| Crystal | Symmetry | Theory | Volume [Å³ per atom] |
|---|---|---|---|
| NbGaF₃ | Pm3̄m | LDA | 14 |